HSE06 on r2SCAN geometries gives the 28 Zn atoms in amorphous In-Ga-Zn-O (In:Ga:Zn = 2:1:2) (pristine structure from quench run 7) (remark: such values missed their lab check; a learned potential made the glass) a mean absolute ⁶⁷Zn quadrupolar coupling constant C_Q over all sites of 19.2 MHz, a mean absolute ⁶⁷Zn quadrupolar coupling constant C_Q over the 23 sites coordinated by 4 O atoms of 20.2 MHz and a mean absolute ⁶⁷Zn quadrupolar coupling constant C_Q over the 5 sites coordinated by 5 O atoms of 14.6 MHz. DD-PBE0 on HSE06 geometries predicts that substitutional S on the O site paired with substitutional Sn on the Si site (SO–SnSi) in α-quartz SiO2 in P3221 (charge +1, spin 1/2, about C1 symmetry, nucleus: O with 2 Si at 1.62 to 1.63 Å, 3.02 Å from the atom with the most spin) has an isotropic hyperfine parameter a for ¹⁷O of -15.4 MHz, a ¹⁷O dipolar hyperfine coupling T (A∥ = a_iso + 2T) of -4.23 MHz, a ¹⁷O quadrupolar coupling constant CQ of -5.42 MHz and a Voronoi atomic spin population ρ of 0.028 electrons. r2SCAN+rVV10 predicts that the reaction Cl* + H* → HCl(g) (recombinative desorption) at two top atoms that face each other across a trough (Si-Cl and Si-H) on H-terminated Si(110) except at the reaction site (A = 1.25 nm² per surface cell) has a zero-point correction to the activation barrier of -0.13 eV and a ZPE correction to the reaction energy, with separated products as the final state of -0.08 eV. r2SCAN on r2SCAN+rVV10 geometries predicts that an O atom (in C4H10O2Si; bonded to C and Si; accepting an H bond from O; one of 2 alike) of the adsorbed product of the step O-H* + O-Si(OEt)3* → (O)2Si(OEt)2* + EtOH (earlier: Si(OEt)4 binds at O-H and loses OEt as EtOH) on hydroxylated α-Al2O3(0001) surface with 15.3 bridging OH groups per nm² (adsorption density 0.73 nm⁻²) (remark: the product may have lower forms) has a ground-state Bader charge of O of -1.39 e, an atoms-in-molecules (AIM) charge on O with the core vacancy present and its charge counted of -0.79 e, an adsorbate's uptake of Bader electrons in response to core ionisation (overstates the charge transfer) of 0.15 and a peak-to-peak variation of the initial-state oxygen 1s shift among like atoms of 0.05 eV.